Task: estimate the MACE-MPA-0 (machine-learned potential) result for Sc$_3$Ru$_2$Co (#123).
Answer: bulk modulus K 136 GPa

Task: estimate the MACE-MPA-0 (machine-learned potential) result for PtCu$_5$Zn$_6$ (#71).
Answer: bulk modulus K 119 GPa

Task: estimate the PBEsol result for Ag2Ga4As2Se3S (C2).
Answer: bulk modulus K 64 GPa

Task: estimate the PBEsol result for TiRu$_5$Al$_4$ (#123).
Answer: bulk modulus K 222 GPa

Task: estimate the HSE06 result for K$_4$TlInCl$_6$ (#12).
Answer: bulk modulus K 18 GPa

Q: What does PBEsol give for Nb3Mo2Ru (Cmmm)?
A: The bulk modulus K is 241 GPa.

Task: estimate the r2SCAN result for Sr$_2$LaYO$_8$ (#8).
Answer: bulk modulus K 78 GPa

Task: estimate the r2SCAN result for CdGePAs (I212121).
Answer: bulk modulus K 68 GPa

Task: estimate the PBEsol result for Sc$_5$SbSe$_5$ (#12).
Answer: bulk modulus K 70 GPa

Task: estimate the PBEsol result for Mn$_2$ZnC (#194).
Answer: bulk modulus K 171 GPa

Task: estimate the r2SCAN result for Sc$_4$AlAs$_3$Se$_3$ (#25).
Answer: bulk modulus K 35 GPa

Task: estimate the MACE-MPA-0 (machine-learned potential) result for HfZrO$_3$ (#12).
Answer: bulk modulus K 124 GPa

Task: estimate the PBEsol result for Zr2SeS (Pc).
Answer: bulk modulus K 143 GPa

Task: estimate the SevenNet-0 (machine-learned potential) result for Mg$_2$Ir$_3$Sb (#164).
Answer: bulk modulus K 178 GPa

Q: What does PET-OMat-S (machine-learned potential) give for Fe$_8$Pt (#139)?
A: The bulk modulus K is 155 GPa.

Q: What does PBEsol give for Hf$_4$Fe$_2$PdPtSb$_4$ (#82)?
A: The bulk modulus K is 150 GPa.

Task: estimate the MACE-MPA-0+D3(BJ) (machine-learned potential) result for Li$_4$TeSeO$_8$ (#17).
Answer: bulk modulus K 83 GPa

Task: estimate the PET-OMat-S (machine-learned potential) result for ZrTiNb$_2$N$_4$ (#156).
Answer: bulk modulus K 277 GPa

Q: What does rVV10 give for In$_5$GaTeSe$_5$ (#8)?
A: The bulk modulus K is 27 GPa.

Task: estimate the PBEsol result for Ti6Al2C (Fm-3m).
Answer: bulk modulus K 135 GPa

Task: estimate the PBEsol result for Nb$_4$InC$_2$Bi (#187).
Answer: bulk modulus K 166 GPa

Task: estimate the rVV10 result for TiMnS$_4$ (#10).
Answer: bulk modulus K 37 GPa

Q: What does PBEsol give for Ca$_2$MgCo$_2$ (#12)?
A: The bulk modulus K is 57 GPa.

Task: estimate the HSE06 result for Sr$_2$LaTaO$_6$ (#12).
Answer: bulk modulus K 136 GPa

Q: What does PET-OMAD-S (machine-learned potential) give for W$_3$NbMo$_2$Pt$_2$ (#24)?
A: The bulk modulus K is 263 GPa.

Q: What does PET-OMat-S (machine-learned potential) give for RuRhCo (#107)?
A: The bulk modulus K is 216 GPa.

Task: estimate the SevenNet-l3i5 (machine-learned potential) result for TiNbAu$_8$ (#83).
Answer: bulk modulus K 148 GPa

Q: What does PET-OMAD-S+D3(BJ) (machine-learned potential) give for Mo$_3$S$_2$Se$_3$Te (#8)?
A: The bulk modulus K is 73 GPa.

Q: What does PBEsol give for Zn$_2$SnGeO$_6$ (#146)?
A: The bulk modulus K is 203 GPa.

Task: estimate the PBEsol result for Ba$_4$Ag$_2$N (#11).
Answer: bulk modulus K 15 GPa

Task: estimate the PET-OMAD-S (machine-learned potential) result for CaYCu2Ge2 (P-3m1).
Answer: bulk modulus K 70 GPa

Q: What does PET-OMAD-S (machine-learned potential) give for Hf6AlN (R-3)?
A: The bulk modulus K is 119 GPa.